Task: estimate the r2SCAN+rVV10 result for Ag₁₆ClMoS₁₅Se₈Sn₇ (space group P1) (remark: the magnetic order is undecided).
Answer: net magnetic moment μ 0.02 μB per atom

Q: What does DFT (r2SCAN) give for Pd9Zn9Si2 (space group I4mm)?
A: The net magnetic moment μ is 0.00 μB per atom.

Q: What does DFT (r2SCAN) give for NbSiTa (space group Fmmm)?
A: The net magnetic moment μ is 0.00 μB per atom.

Q: What does DFT (r2SCAN) give for Bi₂CdIr₁₁NiPtSn₁₂ (space group R3m)?
A: The net magnetic moment μ is 0.00 μB per atom.

Q: What does DFT (r2SCAN) give for RbAlGeO4 (space group Pna21)?
A: The net magnetic moment μ is 0.00 μB per atom.

Q: What does DFT (r2SCAN) give for IrSi₂ (space group C2/m)?
A: The net magnetic moment μ is 0.00 μB per atom.

Task: estimate the DFT (r2SCAN) result for Hf₁₂Mo₄N₁₅ (space group P4/mmm) (remark: the magnetic order is undecided).
Answer: net magnetic moment μ 0.00 μB per atom

Task: estimate the DFT (r2SCAN) result for AlF₇Zr (space group Cmme).
Answer: net magnetic moment μ 0.00 μB per atom

Q: What does DFT (r2SCAN) give for Ca₂Se₄Si (space group Fd3̄m)?
A: The net magnetic moment μ is 0.00 μB per atom.

Q: What does DFT (r2SCAN) give for NbB3O7 (space group Cm)?
A: The net magnetic moment μ is 0.00 μB per atom.

Q: What does r2SCAN+rVV10 give for Rb3LuF6 (space group Ia-3)?
A: The net magnetic moment μ is 0.00 μB per atom.

Q: What does DFT (r2SCAN) give for CaSi4O9 (space group C2)?
A: The net magnetic moment μ is 0.00 μB per atom.